DFT results

WS2, atomically thin sheet, 2L, θ = 180°, S atop W
functional: PBE+D3(BJ)
conduction band minimum below the vacuum level: 3.88 eV